Simulation summary

SevenNet-l3i5 (machine-learned potential) gives SnGe2Si3N8 in C2 (+1% biaxial strain in the (001) plane) a strain energy per atom of 2.769 meV/atom and a mean in-plane stress σ∥ (positive = tensile) of 3.875 GPa.
PBE+D3(BJ) predicts that zinc-blende cadmium(II) telluride in No. 216 (uniaxially strained by +1% along [111]) has a strain energy per atom of 0.513 meV/atom and an applied uniaxial stress (σ > 0 for tension) of 0.472 GPa.
WC predicts that AlBiGaSb in No. 156 ((0001) plane strained biaxially by -0.75%) has a strain energy per atom of 1.274 meV/atom and a mean in-plane stress σ∥ (positive = tensile) of -0.835 GPa.
EAM (force field) predicts that L10 NiFe in P4/mmm (+1.5% uniaxial strain along [001]) has a strain energy per atom of 0.835 meV/atom and an applied uniaxial stress (σ > 0 for tension) of 1.803 GPa.